A (100)-oriented surface of Ag$_{16}$Mg$_{7}$CdGe$_{8}$O$_{32}$ in I-4 was studied in r2SCAN meta-GGA (remark: perhaps lowered by a distortion), where its surface energy equals 1.08 J/m2.